Simulation summary

* Ti9WGe6 (Amm2), Si substituting for Ge (site 2 of 4), 1 in 12: GGA-PBE a-axis lattice constant 5.177 Å, length of lattice vector b 12.91 Å, c-axis lattice parameter 7.658 Å, average distance from the dopant site to its 11 nearest neighbors 2.719 Å, ΔV_atom/V_atom -0.369 %
* RuNbO4 (Cmmm): GGA-PBEsol a-axis lattice constant 6.497 Å, length of lattice vector b 6.597 Å, c-axis lattice parameter 3.092 Å, density ρ 6.464 g cm⁻³, avg. NN distance rNN 1.997 Å, average distance from Ru to its 6 nearest neighbors 1.997 Å
* Ti2ReRu (#225), substitutional vanadium on the Re site, 1 in 8: GGA-PBE a-axis lattice constant 6.203 Å, average distance from the dopant site to its 8 nearest neighbors 2.720 Å, ΔV_atom/V_atom 0.190 %
* Sr2ZrRuO6 (#87), F_O (4-fold site), 8.33% F: r²SCAN a-axis lattice constant 5.687 Å, c-axis lattice parameter 8.162 Å, average distance from the dopant site to its 2 nearest neighbors 2.165 Å, ΔV_atom/V_atom 1.193 %